Simulation summary

When an O atom (neighbours Zn at 1.91 Å (which has 3 O), Zn at 1.98 Å (4 O), Zn at 1.98 Å (4 O), Zn at 2.07 Å (4 O); 3.52 Å from the defect) at an O vacancy (charge +1; the missing O was bonded to 1 In and 2 Zn; nearest metals Zn at 1.9 Å, Zn at 1.9 Å, In at 2.3 Å, Zn at 2.8 Å and Zn at 3.1 Å) in amorphous In-Ga-Zn oxide (In:Ga:Zn = 5:1:6) is calculated with LAK on r²SCAN geometries (remark: not checked against measurements; a learned potential made the glass; it may ionize in a larger cell; this form is never the stable one in HSE06), the isotropic ¹⁷O hyperfine coupling is -28.2 MHz, the principal ¹⁷O hyperfine value (smallest in size) is -21.9 MHz, the principal ¹⁷O hyperfine value (middle in size) is -22.0 MHz and the principal ¹⁷O hyperfine value (largest in size) is -40.6 MHz.

We ran ωB97M-V//ωB97X-D3(BJ) on gaseous Te(SiH3)⁻ (anion of: (silyl)tellurium) and found that its ground-state spin multiplicity is 1.

When HfCp(NMe2)3 adsorbed on bare Ru(0001) (coverage 0.99 per nm², intact) is calculated with rev-vdW-DF2 (remark: the same calculation in r2SCAN+rVV10 missed its lab check), the adsorption energy (negative if bound) is -2.82 eV.

When the reaction Si(OH)3-OGa(OH)2(H2O) + H2O assisted by H3PO4 (aqueous Si–O cleavage, Ga silicate cluster model) (3 further explicit waters, etchant at 1 mol/L, associative path) is calculated with PBE0-D3(BJ)/SMD//B3LYP-D4 (remark: this method missed its lab check; includes the metal's uptake of water; the metal may hold too few waters; forms with a further bridge, which can be much lower, were left out), the Gibbs energy of the reactant complex relative to the separated reactants (25 °C) is -32.9 kJ/mol, the Gibbs energy of the first intermediate relative to the separated reactants (adduct, 25 °C) is 35.6 kJ/mol, the Gibbs energy of the second transition state relative to the separated reactants (2 H transfers, 25 °C) is 39.7 kJ/mol, the Gibbs energy of the second intermediate relative to the separated reactants (adduct, 25 °C) is 46.3 kJ/mol, the Gibbs energy of the third transition state relative to the separated reactants (2 H transfers, 25 °C) is 49.8 kJ/mol and the Gibbs energy of the third intermediate relative to the separated reactants (adduct, 25 °C) is 39.5 kJ/mol.

When the +2 charge state of the peroxide created when holes self-trap in amorphous 1:1:2 In-Ga-Zn oxide (Fermi level at the conduction band minimum, against the perfect film) is calculated with DFT-r2SCAN (remark: a learned potential made the glass; not checked against measurements, and a related check on crystals missed), the standard deviation over sites at the top of the valence band of the formation energy (charge +2) is 0.17 eV.

We ran r²SCAN-D4/SMD//B3LYP-D4 with 12 explicit outer waters on the aqueous equilibrium [CrO3Cl]⁻ + Cl⁻ + H⁺ ⇌ [CrO2Cl2(OH)]⁻ (remark: not checked against measurements, and ωB97M-V/SMD's mean absolute error on binding constants is 1.8 log units; a species often fell apart among outer waters) and found that its log10 of the equilibrium constant at 25 °C is -13.5.

We ran HSE06 on r²SCAN+rVV10 geometries on perovskite BaTiO3 ((001) film at -2% biaxial strain, space group P4mm) (remark: not checked against measurements) and found that its theoretical band gap is 3.4 eV.

When the gas-phase reaction HCl + Si(NH2)4 → NH3 + SiCl(NH2)3 (second reactant: a molecular model of an amino group; surface modeled: silicon nitride) is calculated with ωB97X-D3(BJ), the transition-state entropy at 298 K and 1 bar (relative to the separated reactants, singlet path, step 2 of 2) is -136.7 J/(mol K) and the zero-point contribution to the transition-state enthalpy (relative to the separated reactants, singlet path, step 2 of 2) is 20.5 kJ/mol.

When the reaction O-[C5H13O2Si]* + HfCp2Me2 → O-Hf(C5H5)2Me* + [C5H13O2Si]Me (HfCp2Me2 = bis(cyclopentadienyl)dimethylhafnium) at a full inhibitor layer of trimethoxy(propyl)silane (bound by Si(nPr)(OMe)3 + H* → SiC5H13O2* + CH4O; 2.8 per nm²), less one molecule per cell, on amorphous SiO2 with 4.1 OH per nm² (1.45 nm² cell, gas at 10 Pa) is calculated with transition-state theory on optB88-vdW//r²SCAN+rVV10 (remark: not checked against measurements; a higher saddle may lie on the way; from a constrained structure, not a true saddle; one patch of a glass that a learned potential made; the slab has a lower form; with estimated vibrations), the log10 of the rate constant of the reaction from the adsorbed state in s⁻¹ (250 °C) is -12.8.

We ran scalar-relativistic r²SCAN on the As–Ir pair (neutral atoms, isolated) (lowest electronic state found, head-on collision, by centre-of-mass energy) (remark: not checked against measurements; lacks spin-orbit coupling, which matters here) and found that its distance of closest approach (at 1 eV) is 1.704 Å, its distance of closest approach (at 3 eV) is 1.656 Å, its distance of closest approach (at 10 eV) is 1.541 Å, its distance of closest approach (at 30 eV) is 1.373 Å, its distance of closest approach (at 100 eV) is 1.142 Å and its distance of closest approach (at 300 eV) is 0.911 Å.

We ran r²SCAN + T-matrix and Boltzmann transport on Ti on Hf's site in monoclinic HfO2 in P21/c (neutral, 1e20 defects/cm³) (remark: this method missed its lab check; the host's anharmonic force constants fit less well than usual) and found that its mean phonon-defect scattering rate from the force-constant change alone (1.5 THz) is 0.84 ns⁻¹, its mean phonon-defect scattering rate from the force-constant change alone (2 THz) is 4.9 ns⁻¹, its mean phonon-defect scattering rate from the force-constant change alone (3 THz) is 36 ns⁻¹, its mean phonon-defect scattering rate from the force-constant change alone (4 THz) is 30 ns⁻¹, its mean phonon-defect scattering rate from the force-constant change alone (6 THz) is 32 ns⁻¹ and its mean phonon-defect scattering rate from the force-constant change alone (8 THz) is 46 ns⁻¹.

When an Pt(110) substrate with a pseudomorphic W coating is calculated with DFT-PBEsol (remark: the same calculation in r2SCAN+rVV10 missed its lab check on wetting), the energy per atom to add monolayer 1 from the unstrained bulk metal (negative if it wets) is 0.36 eV, the energy per atom to add monolayer 2 from the unstrained bulk metal is 0.49 eV, the energy per atom to add monolayer 3 from the unstrained bulk metal is 0.32 eV, the change in surface energy from the first monolayer, against the bulk metal is 0.53 J/m², the binding energy per atom of the first monolayer against free atoms (positive if bound) is 8.79 eV and the energy per atom to bury the first monolayer under the substrate's top layer is -1.21 eV.

When gaseous CoCl2(PMe3) is calculated with PBE0-D3(BJ) (remark: a ground state's spin is unsure), the shortest Co-Cl distance (centre to ligand) is 2.146 Å, the longest Co-Cl distance (centre to ligand) is 2.162 Å, the Co-P distance (centre to ligand) is 2.354 Å, the intrinsic atomic orbital charge on the central Co is 1.08 e and the Bader charge on the central Co is 1.04 e.

When polar orthorhombic (Pca21) ZrO2 with Ca on 3.12% of the cation sites and compensating vacancies on 1.56% of the O sites ((001) film at 0% biaxial strain, one quasi-random Zr31CaO63 cell, single domain, axis 1 the long one and 3 along the polarization as counted from fluorite) is calculated with r²SCAN+rVV10 (remark: not checked against measurements), the piezoelectric constant e33 is -1.49 C/m², the piezoelectric constant e31 is -1.33 C/m², the piezoelectric constant e32 is -1.85 C/m², the piezoelectric constant e15 is -0.21 C/m² and the piezoelectric constant e24 is 0.68 C/m².

We ran transition-state theory on ωB97M-V//PBE0-D3(BJ) on the gas-phase reaction SiMe3(OEt) → SiHMe3 + MeCHO (remark: not checked against measurements) and found that its log10 of the high-pressure rate constant in s⁻¹ (200 °C) is -20.3, its log10 of the high-pressure rate constant in s⁻¹ (300 °C) is -14.4 and its log10 of the high-pressure rate constant in s⁻¹ (400 °C) is -10.3.

We ran DFT-r2SCAN on a Zn atom (bonded to 4 O at 1.90 to 2.05 Å) in InGaZnO4 in a low-density amorphous state at 5.53 g/cm³ (defect-free, quenched sample 4) (remark: such values missed their lab check; a learned potential made the glass) and found that its quadrupole coupling C_Q of ⁶⁷Zn is 23.1 MHz and its field-gradient asymmetry η is 0.58.

We ran ωB97X-D3(BJ) on gaseous ZnCl(OPh) (name: chloro(phenoxo)zinc) and found that its Hirshfeld charge on the Zn atom is 0.62 e, its Hirshfeld charge on the Cl atom is -0.28 e and its Hirshfeld charge on the phenoxo ligand is -0.34 e.

When Zr-site Al (AlZr) in monoclinic zirconium(IV) oxide in P21/c (charge -1, no free-carrier scattering, 1e20 defects/cm³, 300 K, relaxation-time approximation) is calculated with HSE06 (partly with r²SCAN force constants) + T-matrix and Boltzmann transport (remark: the same calculation in r2SCAN missed its lab check on dopants that give free carriers; the defect's scattering is probably a little low; the host's anharmonic force constants fit less well than usual), the phonon frequency (below which 50% of the heat is carried) is 2.6 THz and the phonon mean free path (below which 50% of the heat is carried) is 30 nm.

We ran DFT-HSE06 on a Ge dangling bond backed by two Si and one Ge near the interface of SiO2 on relaxed Si0.25Ge0.75(001) (1.4 Å into the Si0.25Ge0.75 from interface 1) (remark: one site in one model; one charge is only metastable; this method failed its lab check on Si and SiC) and found that its transition level above valence band of Si0.25Ge0.75 (+1/0) is -0.04 eV.

We ran PBE0-D3(BJ)//ωB97X-D3(BJ) on the gas-phase silylation SiH2Cl2 + SiH2Cl2 → SiHCl2SiHCl2 + H2 (remark: not checked against measurements) and found that its reaction enthalpy at 298 K is 7.8 kJ/mol.

When the elementary step CH4* → CH3* + H* on the Si-terminated (210) surface of HfSi (cell with b < c < a) is calculated with harmonic transition-state theory on optB88-vdW//rev-vdW-DF2 (remark: the same calculation in rev-vdW-DF2 missed its lab check on barriers), the log10 of the forward rate constant in s⁻¹ (200 °C) is 1.8, the log10 of the forward rate constant in s⁻¹ (300 °C) is 3.6, the log10 of the forward rate constant in s⁻¹ (400 °C) is 4.9, the log10 of the backward rate constant in s⁻¹ (300 °C, per site at unit coverages) is 9.7 and the log10 of the reaction probability per collision from the gas (300 °C) is -8.1.

When gaseous ZrCl4(NCMe) (name: (acetonitrile)tetrachlorozirconium) is calculated with binary-encounter-Bethe (BEB) theory on Hartree-Fock orbitals with an ωB97M-V threshold (remark: not checked against measurements; Hartree-Fock's electronic state may differ from DFT's), the total electron-impact ionization cross section at 100 eV is 21.2 Å², the total electron-impact ionization cross section at 200 eV is 16.7 Å², the total electron-impact ionization cross section at 500 eV is 9.70 Å² and the total electron-impact ionization cross section at 1000 eV is 5.86 Å².

We ran DFT-r2SCAN on the O-decorated Σ3(112)/[1-10] STGB in fcc-Cu (1.6 solute atoms per nm²) (remark: this method missed its lab check) and found that its segregation energy from its most stable site in bulk Cu (negative if bound) (most stable site) is -0.76 eV.

When the gas-phase dissociative ionization e⁻ + PhOMe → C7H7O⁺ (SMILES [CH2]Oc1ccccc1) + H + 2 e⁻ (parent molecule: anisole) is calculated with r²SCAN-D4//ωB97X-D3(BJ), the thermochemical threshold energy at 0 K is 10.94 eV.